Simulation summary

crystal, case, functional, remark, "log10 of the backward rate constant in s⁻¹ (300 °C, per site at unit coverages)"
reaction SiH4* + F* → SiH3* + HF* on Ru(0001) precovered with 11.8 F per nm², surface cell area 1.02 nm², harmonic transition-state theory on rev-vdW-DF2, "this method missed its lab check on clean surfaces' barriers; an adsorbed state may be short-lived; the barrier may be too high, as the path starts above the reactants' lowest state; only an estimate, as no saddle converged", -9.3
*CH3CH2I → *C2H5 + *I on Mo(110) predosed with fluorine to 10.7 atoms nm⁻², surface cell area 1.12 nm², harmonic transition-state theory on optB88-vdW//rev-vdW-DF2, "the same calculation in rev-vdW-DF2 missed its lab check on clean surfaces' barriers; the layer rearranges into a higher form than its reference, and a lower one may exist; the layer has a lower arrangement that the search missed; further bonds break past the saddle", -0.9